Calculated properties

At the PBEsol level, tetragonal ZrTi₂N₂O in I4mm (under biaxial strain of +1.5% in the (100) plane, other dimensions fixed) shows an average nearest-neighbor distance of 2.116 Å, a min. O–1NN distance of 2.163 Å and a maximum distance from O to its first-shell neighbors of 2.315 Å. At the PBE level, wurtzite AlAs in P63mc (+3% biaxial strain in the (0001) plane, other dimensions held) shows an average nearest-neighbor distance of 2.515 Å, a min. As–1NN distance of 2.515 Å and a maximum distance from As to its first-shell neighbors of 2.537 Å. At the PBEsol level, monoclinic Co₄VZrSi₄ in C2/m (constrained to the Co₄HfZrSi₄ lattice) shows an average nearest-neighbor distance of 2.338 Å and an average of the 16 shortest interatomic distances from the V site of 2.933 Å. At the PBEsol level, monoclinic B₈N₇P in Pm (uniaxial ε_[010] = +1.6%, ε_⊥ = 0) shows an average nearest-neighbor distance of 1.584 Å, a min. P–1NN distance of 1.777 Å and a maximum distance from P to its first-shell neighbors of 1.846 Å. According to PBE, trigonal K₂PtC₂ in P-3m1 (+3.6% shear deformation between [11-20] and [1-100]) has an average nearest-neighbor distance of 2.118 Å, a min. Pt–1NN distance of 1.972 Å and a maximum distance from Pt to its first-shell neighbors of 1.972 Å. At the PBE level, ScTaPd2Ge2 in R3m (on the lattice of ScTaPd2Sn2) shows an average nearest-neighbor distance of 2.662 Å and a mean distance between the Ge site and its first-shell neighbors of 2.918 Å. At the PBEsol level, orthorhombic MgSiN2 in Pna21 (+2.4% uniaxial strain along [010], other dimensions held) shows an average nearest-neighbor distance of 1.839 Å, a min. N–1NN distance of 1.748 Å and a maximum distance from N to its first-shell neighbors of 1.773 Å. According to PBEsol, orthorhombic SnSiGe₂ in Fmm2 (under biaxial strain of +3% in the (001) plane, other dimensions fixed) has an average nearest-neighbor distance of 2.501 Å, a min. Si–1NN distance of 2.463 Å and a maximum distance from Si to its first-shell neighbors of 2.613 Å. According to PBE, hexagonal TmLa in P-6m2 (+2.25% shear deformation between [1-100] and [11-20]) has an average nearest-neighbor distance of 3.676 Å, a min. La–1NN distance of 3.676 Å and a maximum distance from La to its first-shell neighbors of 3.769 Å. According to r²SCAN, CoWP in Pnma (+2.4% shear strain between [010] and [001]) has an average nearest-neighbor distance of 2.232 Å, a min. Co–1NN distance of 2.168 Å and a maximum distance from Co to its first-shell neighbors of 2.345 Å. At the PBEsol level, orthorhombic PVO₄ in Cmmm (under biaxial strain of +2.4% in the (001) plane, other dimensions fixed) shows an average nearest-neighbor distance of 1.765 Å, a min. O–1NN distance of 1.700 Å and a maximum distance from O to its first-shell neighbors of 1.759 Å. According to r²SCAN, hexagonal CsMnI₃ in P6₃/mmc (under biaxial strain of -3.6% in the (0001) plane, other dimensions fixed) has an average nearest-neighbor distance of 3.106 Å, a min. Cs–1NN distance of 3.993 Å and a maximum distance from Cs to its first-shell neighbors of 4.170 Å. At the PBE level, triclinic Li₂Ga₂SiGe₃O₁₂ in P1 (constrained to the Li₂Al₂SiGe₃O₁₂ lattice) shows an average nearest-neighbor distance of 1.764 Å and an average of the 6 shortest interatomic distances from the Ga site of 1.999 Å. At the LDA level, Ti2Nb3N5 in P-6m2 (+1.6% biaxial strain in the (0001) plane, other dimensions held) shows an average nearest-neighbor distance of 2.182 Å, a min. Ti–1NN distance of 2.148 Å and a maximum distance from Ti to its first-shell neighbors of 2.186 Å. According to rev-vdW-DF2, monoclinic HfPtS₂Te₂ in Pm (under biaxial strain of +2% in the (001) plane, other dimensions fixed) has an average nearest-neighbor distance of 2.561 Å, a min. S–1NN distance of 2.496 Å and a maximum distance from S to its first-shell neighbors of 2.628 Å. According to PBE, Ca2BiTaO6 in P4/mmm (on the lattice of Sr2BiTaO6) has an average nearest-neighbor distance of 2.245 Å and an average of the 12 shortest interatomic distances from the Ca site of 3.030 Å.